ordered W₀.₅Mo₀.₅N (112̄0) surface (P3m1), 4.4 Å film
functional: PET-MAD-S 1.6 (machine-learned potential)
surface energy γ: 1.42 J m⁻²

NbP (I41md), (110) surface, 4.7 Å film
functional: PBEsol
surface energy γ: 2.30 J m⁻²

B1 ZnO (110) surface, 10.7 Å film
functional: LDA
remark: doubtful: it includes the strain energy of another functional's geometry
surface energy γ: 1.84 J m⁻²

SnMgO₂ (100) surface (P4/nmm), 6.2 Å film
functional: PBE
surface energy γ: 0.64 J m⁻²